Calculated properties

At the PET-OMat-S (machine-learned potential) level, TiPtCoCu in P21/m, monoclinic (remark: doubtful: the cell and its end members may not have kept one structure) shows a TiPtCu2–TiPtCo2 mixing energy (P21/m endmembers as reference) of 21.60 meV per atom.